Calculated properties

compound; case; method; remark; result
C_O with added H near the a-Al₂O₃/a-In₃GaZn₂O₈ interface; 2.3 Å into the a-In₃GaZn₂O₈ from interface 1; HSE06 hybrid DFT; "one site in one model; its depth differs with its charge"; "total spin moment in charge state +2 1 μB; Hirshfeld spin moment of the Zn atom carrying the most spin, charge state +2 0.21 μB"
gas-phase reaction Ni(OAc)2 → Ni(OAc) + OAc; -; CCSD(T)//PBE0-D3(BJ); "not checked against measurements; a ground state's spin is unsure; a large T1 diagnostic; the program warned about an electronic state"; bond dissociation enthalpy at 298 K 425.6 kJ/mol
interstitial Ag in Si-rich a-SiN:H (13 at.% H); total cell charge 0, mean over cells of the lowest-energy site; PBEsol on r²SCAN geometries; "not checked against measurements; the glass is a bond-switching model; the guest binds to a flaw of the glass in some cells"; "dissolution energy relative to bulk Ag 1.99 eV; solution energy relative to a free Ag atom -1.09 eV"
the gas-phase protolysis RuH2(PF3)4 + HCl → RuHCl(PF3)4 + H2; -; ωB97M-V//ωB97X-D3(BJ); this method missed its lab check on transition metals' reaction enthalpies; "298 K reaction enthalpy -11.8 kJ/mol; ΔG_r at 1 bar and 100 °C -1.3 kJ/mol; ΔG_r at 1 bar and 200 °C 1.3 kJ/mol; ΔG_r at 1 bar and 300 °C 3.8 kJ/mol; ΔG_r at 1 bar and 400 °C 6.1 kJ/mol"